First-principles data

DFT (PBEsol) run on interstitial P at the Σ3 (111)[1-10] symmetric tilt grain boundary in bcc W, one P atom per 0.17 nm² of boundary, pulled along its normal at 0 K with the lateral lattice held, 30-site bicrystal 4.5 Å across at its narrowest with boundaries 14 Å apart (remark: not checked against measurements; the boundary with P rearranged before its highest stress) finished: relative change in theoretical tensile strength from the clean GB = -44.5 %
r2SCAN meta-GGA run on Ga substituting for Al at the Σ5 (210)[001] symmetric tilt grain boundary in fcc Al, one Ga atom per 0.18 nm² of boundary, pulled along its normal at 0 K with the lateral lattice held, 32-site bicrystal 4.0 Å across at its narrowest with boundaries 15 Å apart (remark: not checked against measurements) finished: relative change in theoretical tensile strength from the clean GB = -23.1 %